Computed values

With rev-vdW-DF2, we obtain for solid Sc(hfac)3 (molecular crystal, space group P3̄, Z = 6 in the primitive cell, hypothetical structure based on the Mo analogue) a mean Sc-O bond length of 2.104 Å, a shortest intermolecular F-H contact of 2.40 Å, a shortest intermolecular F-C contact of 3.06 Å, a shortest intermolecular F-F contact of 2.86 Å and a shortest intermolecular Sc-F contact of 3.92 Å.
With rev-vdW-DF2, we obtain for solid Sc(C5H7O3)3 (C5H7O3 has SMILES COC(=O)C=C(C)[O-]) (molecular crystal, space group P1̄, Z = 2 in the primitive cell, hypothetical structure based on the Al analogue) a mean Sc-O bond length of 2.097 Å, a shortest intermolecular O-H contact of 2.45 Å, a shortest intermolecular C-H contact of 2.77 Å, a shortest intermolecular H-H contact of 2.25 Å and a shortest intermolecular Sc-C contact of 4.32 Å.